At the r2SCAN+rVV10//rev-vdW-DF2 level, the surface dissociation step CH₂NH₂* + * → CHNH₂* + H* on Al/Ir-terminated IrAl(110) (remark: the same calculation in rev-vdW-DF2 missed its lab check) shows a transition-state energy relative to the adsorbed reactant of 0.48 eV.

At the r²SCAN level, an O atom (bonded to 2 Ga and 1 Zn; 3.07 Å from the defect) at interstitial H (charge -1; as H on metal; nearest metals Zn at 1.6 Å, Ga at 2.2 Å, Ga at 2.4 Å, Ga at 2.9 Å and Ga at 3.0 Å) in amorphous Ga-Zn oxide (Ga:Zn = 1:1) (remark: such values missed their lab check; a learned potential made the glass; usually not the lowest form at this charge) shows a ¹⁷O QCC (C_Q) of 5.49 MHz and a quadrupolar asymmetry of 0.25.

At the LAK on r2SCAN geometries level, an O atom (neighbours Zn at 2.04 Å (which has 4 O), In at 2.21 Å (5 O), In at 2.26 Å (5 O), In at 2.34 Å (6 O); 3.02 Å from the defect) at an O vacancy (charge +1; the missing O was bonded to 2 In and 3 Zn; nearest metals Zn at 1.9 Å, In at 2.2 Å, Zn at 2.4 Å, Zn at 2.6 Å and In at 2.6 Å) in a-In-Zn-O (cation ratio In:Zn = 1:1) (remark: not checked against measurements; a learned potential made the glass; it may ionize in a larger cell; this form is never the stable one in HSE06) shows an A_iso(¹⁷O) of -47.7 MHz, a principal ¹⁷O HFCC (smallest in magnitude) of -39.3 MHz, an intermediate-magnitude principal value of the ¹⁷O hyperfine tensor of -39.4 MHz and a largest-magnitude principal component of the oxygen-17 hyperfine interaction of -64.3 MHz.

According to rev-vdW-DF2//r2SCAN+rVV10, the reaction Mo(PhEt)2 → Mo(PhEt)* + PhEt (Mo(PhEt)2 = bis(ethylbenzene)molybdenum) on amorphous SiO2 with 4.1 OH per nm² (1.45 nm² cell) (remark: r2SCAN+rVV10 missed its lab check on barriers; a lower path may exist; from a constrained structure, not a true saddle; one patch of a glass that a learned potential made; the slab has a lower form) has an activation barrier from the adsorbed state of 2.29 eV and a transition-state energy referenced to the reactants at infinite separation of 1.22 eV.

According to HSE06-D3(BJ)//r2SCAN+rVV10, the reaction Al* + MoF6(g) → [1 Mo in Al's place, with 3 F adsorbed]* + AlF3(g) at a top Al atom (originally bonded to 3 O) on clean a-Al₂O₃ (simulation cell with a 1.11 nm² cross-section parallel to the surface) (remark: not checked against measurements; one patch of a glass that a learned potential made) has a reaction energy for the conversion step of -3.98 eV.

According to LAK on r2SCAN geometries, a Zn atom (bonded to 4 O; 3.98 Å from the defect) at an O vacancy holding two H (charge +2; as one H on metal and a hydroxyl; the missing O was bonded to 2 In and 2 Zn; nearest metals Zn at 2.0 Å, In at 2.1 Å, In at 2.6 Å, Zn at 3.0 Å and Zn at 3.0 Å) in a-In-Zn-O (cation ratio In:Zn = 1:2) (remark: such values missed their lab check; a learned potential made the glass) has a ⁶⁷Zn NMR quadrupolar coupling parameter C_Q of 25.9 MHz.

According to r2SCAN ΔSCF, C on Si's site next to C on Si's site in beta-Si3N4 in P63/m (charge -2, atom: N with 2 Si at 1.62 Å, 2.7 Å from the defect) (remark: such values missed their lab check) has a ΔE_B(N 1s) relative to the same site in the perfect lattice of -3.40 eV, a N 1s core-level shift with respect to the site-averaged pristine bulk value of -3.29 eV, an initial-state N 1s binding-energy shift with respect to the corresponding site in the pristine crystal of -3.25 eV and a screening contribution to the N 1s binding-energy shift with respect to the corresponding site in the pristine crystal of -0.15 eV.

According to PBE0-D3(BJ)//ωB97X-D3(BJ), the gas-phase dissociation S(OH)(OEt) → S(OH) + OEt (remark: not checked against measurements; a structure keeps a stray imaginary mode) has a BDE(0 K) of 2.58 eV.

According to RPBE//rev-vdW-DF2, cleavage of hydrogen from surface-bound COOH, with CO₂ and H both staying adsorbed, on RuAl(100) terminated by aluminum has a transition-state energy relative to the adsorbed reactant of 1.61 eV.

At the RPBE-D3//r2SCAN+rVV10 level, SF₄ on an unpassivated Ge(100) wafer surface, p(2×2) with buckled dimers (coverage 0.78 per nm², reacted: split into SF2 (on Ge) and 2 × F (on Ge), 2 S-F bonds opened) (remark: the same calculation in r2SCAN+rVV10 missed its lab check; other products may be lower) shows a reactive chemisorption energy, gas-phase reference (negative = exothermic) of -2.74 eV.

At the r2SCAN-D4/SMD//B3LYP-D4 with no outer waters and a literature proton hydration energy level, the acid dissociation [Cu(SO₄)(H₂O)₅] ⇌ [Cu(SO₄)(OH)(H₂O)₃]⁻ + H₂O + H⁺ in aqueous solution (ligand, in any protonation state: sulfate) (remark: the same calculation in ωB97M-V/SMD missed its lab check; the method's mean absolute error on like measurements is 4.0 log units) shows an acid dissociation constant (pKa) at 25 °C of 6.6.

According to r2SCAN with semicore states, an O atom (bonded to 1 In, 1 Ga and 1 Zn at 1.84 to 2.09 Å) (the higher in coupling of 2 such) in underdense amorphous InGaZnO₄ of density 4.75 g/cm³ (defect-free quenched configuration #2) (remark: such values missed their lab check; a learned potential made the glass) has a ¹⁷O QCC (C_Q) of 4.39 MHz.

According to ωB97M-V/SMD//B3LYP-D4 with no outer waters, [Zr(OH)₂(H₂O)₆]²⁺ + HF ⇌ [ZrF(OH)(H₂O)₆]²⁺ + H₂O in water (remark: not checked against measurements, and ωB97M-V/SMD's mean absolute error on binding constants is 8.1 log units) has a log10 equilibrium constant (25 °C) of 10.2 and a standard free energy of reaction (ΔG°_r, 25 °C) of -58.5 kJ/mol.

At the GGA-PBEsol level, ZrO₂ in the polar orthorhombic Pca2_1 phase ((101) layer biaxially strained by -1%) (remark: not checked against measurements) shows a lattice parameter a of 5.256 angstrom, a lattice constant b of 5.000 angstrom and a c-axis length of 5.067 angstrom.

At the ωB97M-V//ωB97X-D3(BJ) level, the addition channel of the gas-phase WO₂Cl₂ + H₂ reaction leading to W(OH)₂Cl₂ (remark: not checked against measurements; strong spin-orbit coupling is left out) shows a heat of reaction ΔH at 298 K of 84.4 kJ/mol, a ΔG of reaction at 100 °C and 1 bar of 116.4 kJ/mol, a ΔG of reaction at 200 °C and 1 bar of 125.9 kJ/mol, a ΔG of reaction at 300 °C and 1 bar of 135.4 kJ/mol and a ΔG of reaction at 400 °C and 1 bar of 145.0 kJ/mol.

At the LAK on r2SCAN geometries level, InAs (F-43m) with Si replacing 3.7% of the As atoms (6.6×10²⁰ cm⁻³) (non-SOC calculation, ordered array of charge-neutral dopants, undoped r2SCAN+rVV10 cell parameters) (remark: not checked against measurements) shows a change in energy with doping of the lowest level arising from valence band edge splitting of -0.467 eV, a SW of the lowest VBM sublevel of 7 %, a doping-induced shift of the second-lowest VBM-derived level of 0.122 eV and a Bloch spectral weight of the second level of the split VBM in order of increasing energy of 92 %.